Calculated properties

the aqueous oxidation of the Si-Si bond of SiHF-Si on an edge of a ten-atom cage cut from silicon and capped with H, as on a (100) face (a cluster model of silicon) by peracetic acid with HF, 3 further explicit waters, etchant at 1 mol/L, its parts already together, multistep oxidation
functional: ωB97M-V/SMD//B3LYP-D4
remark: this method missed its lab check
electronic complexation energy (reactant complex minus separated reactants): -36.3 kJ mol⁻¹
TS1 electronic energy relative to infinitely separated reactants (Si-O bond forming, H transferring): -14.0 kJ mol⁻¹
electronic energy of the intermediate adduct with respect to the isolated reactants: -20.5 kJ mol⁻¹
TS2 electronic energy relative to the reactant asymptote, concerted Si-O formation, Si-Si and O-O cleavage with H transfer: 10.3 kJ mol⁻¹
electronic energy of the post-reactive complex measured from the reactants at infinite separation: -545.1 kJ mol⁻¹

amorphous 1:4:1 indium-gallium-zinc oxide, Ga atom (neighbours O at 1.82, 1.84, 1.84 and 1.84 Å; nearest metal In at 2.97 Å; 4.52 Å from the defect) at an O vacancy (charge +1; the missing O was bonded to 2 Ga and 1 Zn; nearest metals Ga at 1.7 Å, Zn at 1.7 Å, Ga at 2.9 Å, Ga at 3.1 Å and Ga at 3.3 Å)
functional: HSE06 on r2SCAN geometries
remark: not checked against measurements; a learned potential made the glass; this method's Ga and In couplings were 30 to 70% too small in two measured radicals; the isotropic part lacks core polarization; this form is never the stable one in HSE06
isotropic average Tr(A)/3 of the ⁶⁹Ga hyperfine tensor: 59.9 MHz
smallest-magnitude ⁶⁹Ga A-tensor principal value: 57.6 MHz
⁶⁹Ga hyperfine coupling A_yy (intermediate-magnitude principal value): 58.0 MHz
largest-magnitude principal value of the ⁶⁹Ga hyperfine tensor: 64.3 MHz

inward migration of atomic fluorine at the (100) surface of rhodium, F coverage 1.7 nm⁻², inward, lowest-energy surface site → lowest-energy site at 2.15–4.3 Å depth
functional: rev-vdW-DF2 + harmonic transition-state theory
remark: not checked against measurements; the saddle leads to a state with a displaced host atom
log₁₀(k/s⁻¹) at 200 °C: -45.9
log₁₀(k/s⁻¹) at 300 °C: -35.8
log₁₀(k/s⁻¹) at 400 °C: -28.7

free-standing Hf0.5Zr0.5O2 slab (parent phase: tetragonal P42/nmc, orientation: (001), cation layers: 6), indexed using lattice parameters 3.6, 3.6 and 5.2 Å, Hf planes alternating with Zr planes, 1 exchange(s) of type O → 2 Cl per 26 Å² on each of the two surfaces
functional: HSE06 on r2SCAN+rVV10 geometries
remark: not checked against measurements; the bare film is only metastable; it may have no barrier to the lower form; only metastable
energy of the exchange reaction between the bare film and HCl, evolving H2O, per O replaced by 2 Cl (negative if exothermic): -0.113 eV
ionization energy shift with respect to the bare film (referenced to the bulk band edge, average of both faces): 1.08 eV

α-cristobalite SiO2(101) with 4.9 single silanols per nm², gain peak (mostly the bend of OH bonded to C and Hf) in the infrared difference spectrum (after less before, reacting groups only, field normal to the surface, 20 cm-1 line width) of the step O-HfCl3* + glycol → O-HfCl2(OCH2CH2OH)* + HCl (earlier: HfCl4 binds at O-H and loses Cl as HCl), 1.6 nm² cell
functional: r2SCAN+rVV10
remark: not checked against measurements; the product may have lower forms
gain in integrated IR intensity per cell, taken as that of one line of matching height: 9.6 km/mol

(CH3)2NNH2* → CH3N(CH2)NH2* + H* on Ir(111) precovered with 7.8 Cl/nm², surface cell area 1.03 nm²
functional: optB88-vdW//rev-vdW-DF2
remark: the same calculation in rev-vdW-DF2 missed its lab check on clean surfaces' barriers; the search may have missed a lower arrangement of the layer; any barrier to entering the layer is left out
saddle-point energy with respect to the gaseous reactant: -0.46 eV

Ga on Si's site near the interface of SiO2 on the polar faces of Al0.25Ga0.75N, 5.8 Å into the amorphous SiO2 from interface 2, the N face, (000-1), of Al0.25Ga0.75N against SiO2, at a site bonded to 4 O
functional: TASK
remark: one site in one model; shallow levels aren't counted
most stable defect charge state with the Fermi energy at the valence-band maximum of Al0.25Ga0.75N: 0.00 e
stable charge q at the Al0.25Ga0.75N conduction-band edge Fermi level position: -1 e

a regular Si-O bond near the interface of SiO2 on Si0.5Ge0.5(001) strained to Si, 0.8 Å into the amorphous SiO2 from interface 1, total charge 0, reaction: Si-O + HF → Si-F + H-O
functional: HISS
remark: one path at one site in one model; an end point may not be fully relaxed; not checked against measurements
E_IS relative to neutral site + HF(g): -0.06 eV
energy of the transition state with respect to the neutral site plus free HF: 1.70 eV
final-state energy relative to the isolated neutral site and gas-phase HF: 1.29 eV

As dangling bond on an As–As pair whose other back-bonds go to two Ga, near the Al2O3/As-terminated GaAs(001) interface, 1.6 Å into the GaAs from interface 2, the lower As-terminated (001) face of GaAs against Al2O3, total charge 0, reaction: As-H + H′2 → As-H′ + HH′
functional: r2SCAN
remark: one path at one site in one model; an end point may not be fully relaxed; more than one step, with one saddle converged; the path dips below its end; not checked against measurements
E_a,rev: 0.67 eV

pre-reaction complex of the gas-phase oxidative addition Mo(CO)5 + HBr → MoHBr(CO)5, calculated as a singlet
functional: r2SCAN-D4//ωB97X-D3(BJ)
remark: not checked against measurements
H(298 K) − ΣH(free reactants, 298 K): -58.4 kJ mol⁻¹

amorphous Ga-Zn oxide (Ga:Zn = 1:1), Zn atom (neighbours O at 1.84, 1.86 and 2.05 Å; nearest metal Zn at 2.67 Å; 2.53 Å from the defect) at an O vacancy (charge +2; the missing O was bonded to 2 Ga and 1 Zn; nearest metals Ga at 2.0 Å, Ga at 2.1 Å, Zn at 2.5 Å, Ga at 3.3 Å and Ga at 3.4 Å)
functional: LAK ΔSCF on r2SCAN geometries
remark: not checked against measurements; a learned potential made the glass; without the cell's charged background, about 0.2 eV higher per unit of positive charge
Zn 2p BE shift vs. mean Zn BE of the defect-free film: 0.99 eV

monoclinic HfO2 (space group #14), Ti on the Hf site adjacent to an O vacancy (Ti(Hf)–V(O)), 3-fold Hf-coordinated O site, mean distance 2.08 Å, total magnetic moment 1 μB for q = +1 and 2 μB for q = 0
functional: DD-r2SCAN
remark: the host also self-traps holes; such values missed their lab check
PL FWHM (0 K, hole capture, initial charge 0): 0.51 eV

W/o-ZrO2/W stack in short circuit ((001)-oriented Pca2_1 film, (110)-oriented metal), 8 cation planes thick, bcc W strained to fit the film, abrupt single-domain model, polarization counted from cubic fluorite, with 1/2 O removed and 1/2 N added for each outermost cation at its top interface, polarized away from the top interface
functional: RPBE on r2SCAN+rVV10 geometries
remark: not checked against measurements; includes any change in the interface's reconstruction
energy change from the stoichiometric interface (relative to O2 and N2 at 0 K, uncorrected): 1.83 eV per O replaced

shorted PbZr0.5Ti0.5O3 FeCAP (P4mm phase, (001) orientation) with NbO2-terminated SrNbO3(001) on both sides, 17 cation planes, terminated by PbO, ordered alloy, cubic perovskite SrNbO3 lattice-matched to the film, abrupt interfaces, single-domain polarization
functional: r2SCAN+rVV10
remark: this method missed its lab check; sensitive to spin; carriers spilled into the film in r2SCAN+rVV10, so barriers and fields reflect a pinned band edge, not the interface; electrons in the film probably pin an interface's barrier; includes any change in the interface's bonding
change in electron barrier height on polarisation reversal (pointing away from the electrode minus towards it): 0.47 eV

Ge dangling bond back-bonded to three Ge atoms near the HfO2/Ge(001) interface, 0.6 Å into the Ge from interface 1, the upper (001) face of Ge against HfO2, total charge 0, reaction: Ge-H → bare Ge + H in a nearby bond
functional: HSE06
remark: one path at one site in one model; the bonds that change differ from those named; not checked against measurements
energy change of the reaction (products minus reactants): 1.21 eV

zinc-blende CdTe, Re on the Cd site (Re(Cd)), charge +1, atom: Cd with 4 Te at 2.82 to 2.93 Å, 4.6 Å from the defect
functional: HSE06 ΔSCF on r2SCAN geometries
remark: such values missed their lab check, which had only other elements
binding-energy shift of the Cd 3d photoemission peak from its position in the defect-free material: 0.24 eV

orthorhombic LiRh3 (space group #44)
functional: r2SCAN+SOC + Boltzmann transport
remark: the same calculation in r2SCAN missed its lab check
electron mean free path λ along a at 295 K, from the ρλ product and the phonon-limited resistivity: 6.14 nm
electron mean free path λ along b at 295 K, from the ρλ product and the phonon-limited resistivity: 5.20 nm
λ_c at 295 K, electron mean free path from (ρλ)_c/ρ_ph,c: 5.64 nm
current-weighted electron mean free path along the a axis at 295 K: 6.84 nm
current-weighted electron mean free path along the b axis at 295 K: 5.82 nm
current-weighted electron mean free path along the c axis at 295 K: 6.25 nm

Co_i in amorphous ZrSiO4, charge state +3, E_F at midgap, averaged over the lowest-energy site of each cell
functional: r2SCAN
remark: not checked against measurements; a learned potential made the glass
formation energy in the Co-rich limit (bulk Co reference): 1.90 eV
solution energy relative to a free Co atom: -2.73 eV

Si(111):H (1 H per top Si), etch step (*Si)GeH2Cl + H(g) → *Si• + GeH3Cl(g) (H• breaking the last Ge-Si back bond, from the Ge side), 1.15 nm² surface cell
functional: HSE06-D3(BJ)//r2SCAN+rVV10 with a CCSD(T) cluster correction
remark: this method missed its lab check on barriers; for an etchant aimed at that atom, though a free one may go elsewhere; no saddle was found; semilocal DFT tends to lower or remove radicals' barriers
overall E_a (max. rise from any state to a later one, incl. desorption): 0.28 eV

(0001) face of β-Si3N4 bearing 6.0 NH2 and 6.0 NH per 100 Å², reaction B-N-H* + BCl3 → B-N-BCl2* + HCl (next cycle's ligand exchange; following N-H* + BCl3 → N-BCl2* + HCl and then N-BCl2* + NH3 → N-BCl(NH2)* + HCl and then N-BCl(NH2)* + NH3 → N-B(NH2)2* + HCl; the grafted B is bonded to one NH of the surface), 1.50 nm² supercell
functional: transition-state theory on HSE06-D3(BJ)//r2SCAN+rVV10
remark: r2SCAN+rVV10 missed its lab check on barriers; the products lie above the transition state
log10(k_f/s⁻¹) at 100 °C starting from the adsorbed pre-reaction complex: 9.4
log10(k_f/s⁻¹) at 200 °C starting from the adsorbed pre-reaction complex: 10.1
log10(k_f/s⁻¹) at 300 °C starting from the adsorbed pre-reaction complex: 10.6
log10(k_f/s⁻¹) at 400 °C starting from the adsorbed pre-reaction complex: 10.9

reaction cyclo[CH2CH2CHCHCH]* → CpH* + H* on Al/Cu-terminated θ-CuAl2(101)
functional: harmonic transition-state theory on r2SCAN+rVV10//rev-vdW-DF2
remark: the same calculation in rev-vdW-DF2 missed its lab check on barriers
base-10 logarithm of the forward reaction rate constant in s⁻¹ at 200 °C: 6.5
base-10 logarithm of the forward reaction rate constant in s⁻¹ at 300 °C: 7.7
base-10 logarithm of the forward reaction rate constant in s⁻¹ at 400 °C: 8.6
log10(k_rev/s⁻¹) at 300 °C, per site at unit coverages: 8.9

4H-SiC (space group P63mc), Be on Si's site next to interstitial H, in its lowest form at each charge
functional: r2SCAN
remark: not checked against measurements
lowest principal value of the elastic dipole tensor for q = -1, E_F = E_VBM (positive = expansive): -0.8 eV
P_2 (principal elastic dipole components ordered P_1 ≤ P_2 ≤ P_3, positive = expansive), q = -1, E_F = E_VBM: -0.8 eV
maximum eigenvalue of the elastic dipole tensor P_ij for q = -1 and E_F = E_VBM (positive = expansive): 13.2 eV

amorphous 2:3:1 indium-gallium-zinc oxide, H atom (neighbours Ga at 1.69 Å (which has 4 O), Ga at 1.80 Å (5 O); nearest O at 2.36 and 2.46 Å) at an O vacancy with one H 4.2 Å away (charge -1; as H on metal; the missing O was bonded to 2 In and 2 Ga; the metals nearest to the vacant site are In at 1.6 Å, Zn at 1.8 Å, Ga at 1.9 Å, Ga at 3.1 Å and Ga at 3.6 Å)
functional: HSE06 on r2SCAN geometries
remark: such values missed their lab check, which had only other elements; a learned potential made the glass; it may ionize in a larger cell; metals trap two of the electrons, and in HSE06 such forms are almost never as stable as charge +1
²H quadrupole coupling constant C_Q: 0.087 MHz
asymmetry parameter η of the electric field gradient tensor: 0.09

β-Ga2O3, Si on the O site (Si(O)), three-coordinate oxygen site bonded to two tetrahedral gallium atoms, charge-neutral, silicon displaced from the site on relaxation, 1 × 10²⁰ defects per cm³
functional: HSE06 (partly with r2SCAN force constants) + T-matrix and Boltzmann transport
remark: the same calculation in r2SCAN missed its lab check
average defect scattering rate of 1.5 THz phonons from mass contrast alone: 0.011 ns⁻¹
average defect scattering rate of 2 THz phonons from mass contrast alone: 0.042 ns⁻¹
average defect scattering rate of 3 THz phonons from mass contrast alone: 0.18 ns⁻¹
average defect scattering rate of 4 THz phonons from mass contrast alone: 0.67 ns⁻¹
average defect scattering rate of 6 THz phonons from mass contrast alone: 17 ns⁻¹